First-principles data

formula; symmetry; case; method; remark; result
NbO3Sr; I4/mcm; -; r2SCAN; -; density of states within about 0.2 eV of the Fermi level 0.266 states/eV per atom
GeSi4Sn; I-4m2; Sb_Sn center, 1/5 substitution; PBEsol; doubtful; substitution energy 0.5 eV
Cs2SiH6; Fm-3m; -; PET-MAD-S 1.6 (machine-learned potential); -; "elastic constant C11 16.71 GPa; elastic constant C12 15.00 GPa; elastic constant C44 -5.98 GPa"
Pd2Sc3; R-3; neutral V_Sc center (5-fold site), 30-atom host supercell, Sc-rich regime; PET-OMAD-S (machine-learned potential); -; defect formation energy 2.3 eV